compound	space group	system	functional	remark	result
Mg3Pt2Au	#123	neutral platinum vacancy (VPt), 54-atom supercell	rev-vdW-DF2	-	D(E) averaged from about 0.4 eV below to about 0.4 eV above EF 0.267 states/eV per atom
Co2Ag2Cu	#12	(001) surface plane, 16.6-Å-thick slab	HSE12s	-	D(E) averaged from about 0.2 eV below to about 0.2 eV above EF 0.262 states/eV per atom; near-EF spin polarization -11.31 %; maximum local spin moment 2.388 μB
CoPt7	#225	iridium dopant on a cobalt site (IrCo), 1 of 4 replaced	HSE06	doubtful: it includes the strain energy of another functional's geometry	substitution energy 2.25 eV
NaAlP2Se6	-	neutral sodium vacancy (VNa) in a sheet, 40-atom supercell	r2SCAN	-	vertical height h between the lowest and highest atoms 3.442 Å; mean outward relaxation of the nearest neighbours around the defect -0.046 Å; maximum host-atom displacement 0.057 Å
YCr6Ge6	P6/mmm	(10-11) surface, 7.7 Å film	r2SCAN	doubtful	surface energy per unit area 1.21 J/m²
HfNiSi3	#65	-	PET-OMat-S (machine-learned potential)	-	lowest Γ-point phonon frequency excluding acoustic modes (imaginary reported as negative) -41.89 cm^-1
Cd5S2Se3	Cm	neutral Se vacancy (site 2 of 3), 30-atom cell, from the pure elements	HSE06	-	ΔEf 3.03 eV
Sc4Co	#87	-	r2SCAN	-	D(E) averaged from about 0.2 eV below to about 0.2 eV above EF 1.110 states/eV per atom
Pb4GeTe5	I4	(110) surface, 14.2 Å film	r2SCAN	-	electron affinity 3.28 eV
MnCo4	#87	(110) surface plane, 11.6-Å-thick slab	PBEsol	doubtful	D(E) averaged from about 0.2 eV below to about 0.2 eV above EF 1.444 states/eV per atom; near-EF spin polarization -25.82 %; maximum local spin moment 2.290 μB
Hf2RuSi2	#127	neutral silicon interstitial (Si_i), 30-atom supercell, elemental reference states	BLYP	doubtful: it includes the strain energy of another functional's geometry	ΔEf 2.47 eV
Ti3Ta2Ge3	#193	neutral interstitial carbon (C_i), 32-atom supercell, elemental reference states	r2SCAN	-	ΔEf -2.36 eV
RbLiZnO2	#119	sodium dopant on a lithium site (NaLi), 1 of 5 replaced	PBEsol	-	substitution energy 1.69 eV
VNi	#129	(001) surface plane, 10.8-Å-thick slab	PBEsol	-	magnetic moment per atom 0.37 μB per atom
ZrNiSi2	Cmcm	(001) surface, 13.4 Å film	r2SCAN	-	surface energy per unit area 1.55 J/m²
BaSrSnGe	#5	-	optB86b-vdW	-	D(E) averaged from about 0.4 eV below to about 0.4 eV above EF 0.436 states/eV per atom